First-principles data

PBE+U run on Ca1 Cr1 Ge1 O5 (space group No. 15) finished: magnetization M = 0.25 μ_B/atom
PET-OMat-S+D3(BJ) (machine-learned potential) run on Ir2Pb2O7 pyrochlore, -1% biaxial strain in the (111) plane finished: energy relative to the unstrained structure = 2.783 meV atom⁻¹, ⟨σ_∥⟩ (tension positive) = -3.570 GPa